Relaxed structures from a DFT study of the gas-phase ligand exchange TaBr5 + Al(N(CH3)2)3 → Ta(N(CH3)2)Br4 + Al(N(CH3)2)2Br

They can include metastable forms and fragments. Learned potentials proposed many of the starting structures.

The products' complex (1 Al, 5 Br, 6 C, 18 H, 3 N and 1 Ta atoms, singlet), relaxed in ωB97X-D3(BJ):
34
pbc="F F F"
Ta -2.041 -1.35 -0.033
Br -4.043 -1.009 -1.422
Br -0.856 -2.25 -2.018
Br -3.229 -0.474 1.931
Br -2.334 -3.651 0.79
Br 0.044 1.995 2.341
Al 0.267 0.615 0.526
C 2.788 1.864 0.073
H 3.762 1.391 0.305
H 2.453 2.401 0.97
H 2.973 2.616 -0.721
N 1.806 0.879 -0.348
C 2.263 0.182 -1.533
H 3.222 -0.345 -1.354
H 2.431 0.878 -2.379
H 1.541 -0.572 -1.875
C 0.985 -2.131 0.634
H 0.688 -3.177 0.806
H 1.892 -1.911 1.216
H 1.22 -2.007 -0.423
N -0.108 -1.217 1.066
C -0.185 -1.389 2.545
H -0.532 -2.406 2.783
H -0.859 -0.662 2.997
H 0.816 -1.24 2.977
C -2.263 1.816 -0.148
H -2.462 1.802 0.925
H -3.214 1.734 -0.696
H -1.787 2.777 -0.393
N -1.354 0.705 -0.548
C -1.031 0.976 -1.976
H -1.937 0.867 -2.592
H -0.648 2.003 -2.072
H -0.271 0.292 -2.355

An intermediate (1 Al, 5 Br, 6 C, 18 H, 3 N and 1 Ta atoms, singlet), relaxed in ωB97X-D3(BJ):
34
pbc="F F F"
Ta 2.283 1.966 0.751
Br 0.692 2.29 -1.367
Br 3.531 0.412 -0.687
Br 3.701 3.807 -0.032
Br 0.78 3.6 1.832
Br 3.463 1.429 2.796
Al -0.209 0.207 -0.512
C 1.077 -1.081 -2.774
H 2.025 -1.652 -2.709
H 0.507 -1.492 -3.632
H 1.34 -0.041 -3.017
N 0.319 -1.152 -1.545
C -0.025 -2.515 -1.197
H -0.605 -3.013 -2
H -0.645 -2.552 -0.285
H 0.873 -3.141 -1.011
C -0.061 0.535 2.317
H 0.525 0.642 3.243
H -0.673 1.426 2.183
H -0.733 -0.331 2.413
N 0.852 0.323 1.157
C 1.462 -1.019 1.384
H 2.044 -1.337 0.517
H 0.664 -1.756 1.556
H 2.109 -0.995 2.274
C -2.958 -0.457 -0.733
H -3.637 0.043 -1.452
H -2.489 -1.301 -1.261
H -3.591 -0.873 0.076
N -1.953 0.456 -0.225
C -2.541 1.639 0.366
H -3.256 2.122 -0.329
H -3.096 1.418 1.301
H -1.774 2.393 0.602

The reactants' complex (1 Al, 5 Br, 6 C, 18 H, 3 N and 1 Ta atoms, singlet), relaxed in ωB97X-D3(BJ):
34
pbc="F F F"
Ta -0.878 1.983 -2.96
Br -3.034 1.554 -4.014
Br 0.198 0.477 -4.58
Br -0.138 4.058 -3.882
Br -2.033 2.862 -0.988
Br 1.02 1.436 -1.411
Al 0.198 -0.372 0.57
C -0.221 1.834 2.276
H -0.753 2.753 1.958
H -0.276 1.787 3.382
H 0.84 1.959 2.002
N -0.773 0.648 1.655
C -2.165 0.437 1.982
H -2.321 0.357 3.076
H -2.534 -0.499 1.533
H -2.811 1.264 1.622
C 2.351 -0.72 2.368
H 3.156 0.038 2.46
H 1.537 -0.429 3.051
H 2.765 -1.681 2.732
N 1.861 -0.828 1.008
C 2.898 -1.208 0.073
H 2.508 -1.256 -0.955
H 3.328 -2.201 0.313
H 3.736 -0.482 0.071
C -1.75 -0.659 -1.388
H -2.381 -1.331 -1.995
H -2.376 -0.023 -0.751
H -1.337 0.052 -2.209
N -0.716 -1.305 -0.693
C -0.1 -2.399 -1.43
H -0.855 -3.147 -1.733
H 0.416 -2.053 -2.347
H 0.642 -2.907 -0.797
